Formula & Space group & Case & Functional & Formation energy [eV] \\
\hline
monoclinic S$_{2}$Se$_{8}$Zr$_{5}$ & C2/m & neutral S vacancy, 30-atom cell, from the pure elements & r2SCAN+D3(BJ) & 4.02 \\